DFT results

Task: estimate the LAK result for GaAlPSb [P3m1] (remark: doubtful: it includes the strain energy of another functional's geometry).
Answer: enthalpy of formation -0.30 eV per atom

Task: estimate the DFT (r2SCAN) result for Ti2HfCN2 [P3m1].
Answer: electronic DOS in a window of about ±0.4 eV centered on the Fermi energy 0.350 states/eV per atom